Calculated properties

Calculations on an In atom (bonded to 5 O at 2.05 to 2.15 Å) in amorphous InGaZnO4 of low density (4.75 g/cm³) (defect-free, quenched sample 6) with r2SCAN with semicore states (remark: such values missed their lab check, which had only other elements; a learned potential made the glass) yield a quadrupole coupling C_Q of ¹¹⁵In of 170 MHz.
Calculations on the band of the Si-O stretch of OH bonded to Si (mixed with the motion of the slab's own bonds; the higher in wavenumber of 2 such; one mode per cell) at the reacting site after the step O-H* + MoOCl4 → O-MoOCl3* + HCl on hydroxylated (101) face of α-cristobalite SiO2 with 4.9 OH nm⁻² present as single silanols (simulation cell of 1.6 nm²) with DFT-PBEsol (remark: not checked against measurements; the product may have lower forms) yield an infrared intensity (per cell, field normal to the surface) of 48 km/mol.
Calculations on the reaction Ru(CH2CHCHCH2)(PhEt)* → Ru(cyclo[C(CHCH3)CHCHCHCHCH])(CH2CHCHCH2)* + H* on Ru(0001) precovered with 3.8 NH per nm² (1.59 nm² cell, PhEt: ethylbenzene) with rev-vdW-DF2 yield a C-H distance in the transition state (breaking bond) of 1.44 Å, a magnitude of the transition state's imaginary frequency (rigid slab) of 798 cm-1, a net Bader charge on the adsorbate in the transition state of -0.49 e and a zero-point correction to the forward barrier of -0.12 eV.
With HSE06 on r2SCAN+rVV10 geometries, we obtain for HfO2, o-phase, Pbca, antipolar (coherent with the (101) plane of the polar phase at -1% biaxial strain, in its own most stable orientation) (remark: not checked against measurements) a highest filled level relative to the polar Pca21 film's (aligned at the anions) of -0.11 eV and a lowest empty level relative to the polar Pca21 film's (aligned at the anions) of -0.20 eV.